According to r²SCAN with semicore states, a Ga atom (bonded to 4 O at 1.80 to 1.88 Å) (the 2nd highest in coupling of 3 such) in amorphous InGaZnO4 (defect-free, quenched sample 3) (remark: such values missed their lab check; a learned potential made the glass) has a C_Q(⁷¹Ga) of 17.9 MHz.